amorphous Al2O3 on β-Ga2O3(-201), O atom (bonded to 3 Al at 1.77 to 1.92 Å; 3.2 Å from the defect's centre; 3.2 Å into the amorphous Al2O3 from the interface) at an O vacancy with added H (charge +1; 0.9 Å into the amorphous Al2O3 from the interface) in a stack by HSE06 (remark: one small model of the interface; the glass has partly ordered) → net charge on O from ground-state IAO population analysis -0.88 e
bare tetragonal SrTiO3(001), TiO2-ended, ordered monolayer of the alcohol C12H26O (R-OH → RO* + H*, R = dodecyl, H* on a surface anion) by r2SCAN+rVV10 on rev-vdW-DF2 geometries (remark: not checked against measurements; a small difference, which magnifies errors; at one density or more, protons moved, so the layer isn't quite the equation's product) → ΔE_rxn per additional molecule for a coverage change from 3.30 to 4.95 nm⁻² (exothermic if negative) -2.2 eV
reaction ZrCl* + H* → Zr* + HCl* on Al-terminated D023-ZrAl3(110) by harmonic transition-state theory on RPBE//rev-vdW-DF2 (remark: no saddle was found on the path) → log10 of the site-normalized backward rate constant in s⁻¹ at unit coverages, 300 °C 12.9
orthorhombic (Pca2_1) Hf0.5Zr0.5O2(111) ferroelectric capacitor with Ru(0001) electrodes at zero bias, 6 cation planes thick, ordered alloy, hcp Ru strained to fit the film, abrupt single-domain model, polarization counted from cubic fluorite, with Hf in place of all the outermost cations at its top interface by LDA on r2SCAN+rVV10 geometries (remark: not checked against measurements; such voltages were far off in lab checks, mostly with the wrong sign) → internal bias voltage at zero displacement field (top minus bottom electron barrier height) -0.08 V
amorphous Ga-Zn oxide (Ga:Zn = 2:1), Zn atom (bonded to 4 O; 3.06 Å from the defect) at interstitial H (charge +1; as a hydroxyl; nearest metals Zn at 2.4 Å, Ga at 2.4 Å, Ga at 2.5 Å, Zn at 2.6 Å and Ga at 2.7 Å) by LAK on r2SCAN geometries (remark: such values missed their lab check; a learned potential made the glass) → QCC C_Q for Zn-67 -9.8 MHz
orthorhombic antipolar Hf0.5Zr0.5O2 (space group No. 61, Pbca) containing strontium on 6.25% and niobium on 12.5% of its cation sites, stress-free, one quasi-random Hf13Zr13Nb4Sr2O64 cell by r2SCAN (remark: not checked against measurements) → shortest pseudocubic lattice parameter 5.040 angstrom, intermediate pseudo-cubic cell parameter 5.101 angstrom, largest of the three pseudocubic cell lengths 5.266 angstrom
gas-phase dissociation MnCp(CO)2(CNMe)⁻ → MnCp(CO)2⁻ + CNMe, CNMe: methyl isocyanide by ωB97M-V//ωB97X-D3(BJ) (remark: not checked against measurements; the double hybrid and the other functionals disagree; the ion is at best metastable; a dipole-bound anion wouldn't show in this basis) → dissociation energy at 0 K 0.38 eV
ScAl (Pm-3m), dissolved Pd, rich limits set by the pure elements or spontaneous vacancies, ignoring other compounds by PBEsol on r2SCAN geometries (remark: the same calculation in r2SCAN missed its lab check; this route is in doubt) → Sc-rich equilibrium activation enthalpy of diffusion via V_Al, with its most stable site as the zero of energy 3.01 eV, equilibrium E_a for Al-vacancy-assisted diffusion from the ground-state site, Al-rich 4.78 eV